Computed values

Within r2SCAN meta-GGA, a neutral B interstitial in AlB2-type ZrB2 (P6/mmm) (24-atom cell, B-rich) is found to have a formation energy of 6.32 eV.